Within PBEsol, orthorhombic Hf2TiNi4Ge4 [Immm, no. 71] is found to have a bulk modulus B0 of 174 GPa.
Within rev-vdW-DF2, trigonal HfSn2S2Se4 [P3m1, no. 156] is found to have a bulk modulus B0 of 33 GPa.
Within LDA, FePt4Zn [P4/mmm] is found to have a bulk modulus B0 of 258 GPa.
Within MACE-MPA-0 (machine-learned potential), orthorhombic PuPb [Cmmm, no. 65] is found to have a bulk modulus B0 of 61 GPa.
orthorhombic RuCo4Ni3 [Pmmm, no. 47] was studied in MACE-MPA-0 (machine-learned potential), where its bulk modulus B0 equals 223 GPa.
Within PBEsol, monoclinic Na2ZnSnSSe3 [Cm, no. 8] is found to have a bulk modulus B0 of 34 GPa.
Mg3Cd2HgTe6 [Cm] was studied in PET-MAD-S 1.6 (machine-learned potential), where its bulk modulus B0 equals 37 GPa.
monoclinic Ni2Cu4In7Sn [Pm, no. 6] was studied in MACE-MPA-0 (machine-learned potential), where its bulk modulus B0 equals 64 GPa.
Within SevenNet-l3i5 (machine-learned potential), rhombohedral ZnIrH6 [R-3, no. 148] (remark: doubtful: it relaxed to a cell whose proportions differ from the given one's by over 8%) is found to have a bulk modulus B0 of 29 GPa.
Within r2SCAN, hexagonal Ti3S [P6_322, no. 182] is found to have a bulk modulus B0 of 126 GPa.
tetragonal MgZrIrRh [P-42m, no. 111] was studied in MACE-MPA-0 (machine-learned potential), where its bulk modulus B0 equals 151 GPa.
Within PBEsol, monoclinic Sb3AsS3 [P2_1/m, no. 11] is found to have a bulk modulus B0 of 29 GPa.